{"formula": "Lu4CoSn8", "sg": "Pmm2", "xc": "GGA-PBE", "largest spin moment on one atom [μB]": 0.000}
{"formula": "MnCdC2O6", "sg": "R-3", "xc": "optB88-vdW+U", "largest spin moment on one atom [μB]": 4.627}
{"formula": "VNb2TaO8", "sg": "P2/m", "xc": "GGA-PBE", "largest spin moment on one atom [μB]": 0.164}
{"formula": "cobalt chloride", "sg": "P-3m1", "xc": "LDA+U", "largest spin moment on one atom [μB]": 2.553, "experiment": "CoCl2 (rhombohedral, R-3m): ordered moment = 3.1 μB (for Co, neutron diffraction)"}
{"formula": "rutile FeF2", "sg": "P42/mnm", "case": "+2% uniaxial strain along [100], other dimensions held", "xc": "GGA-PBE", "largest spin moment on one atom [μB]": 3.609, "energy relative to the unstrained cell [meV/atom]": 1.196, "uniaxial stress, positive in tension [GPa]": 2.243, "experiment": "unstrained FeF2 (P42/mnm): ordered moment = 4 μB (for Fe, 23 K)"}
{"formula": "SrGdFe2O5", "sg": "Pmc21", "xc": "PBE+U", "largest spin moment on one atom [μB]": 6.830}
{"formula": "V2InSbO6", "sg": "P1", "xc": "r²SCAN", "largest spin moment on one atom [μB]": 2.510}
{"formula": "Mg2IrNiO6", "sg": "P21/c", "xc": "r²SCAN", "largest spin moment on one atom [μB]": 1.570}
{"formula": "SbFeO3", "sg": "P4mm", "xc": "rev-vdW-DF2", "largest spin moment on one atom [μB]": 3.697}
{"formula": "NaMnH3", "sg": "Pm-3m", "case": "+0.75% (111) biaxial strain", "xc": "GGA-PBEsol", "remark": "not the ground state", "largest spin moment on one atom [μB]": 3.778, "energy relative to the unstrained cell [meV/atom]": 0.290, "mean in-plane stress, positive in tension [GPa]": 0.792}
{"formula": "CoBr2", "case": "sheet", "xc": "HSE", "largest spin moment on one atom [μB]": 2.652}
{"formula": "HfVO4", "sg": "Pc", "xc": "r²SCAN", "largest spin moment on one atom [μB]": 1.016}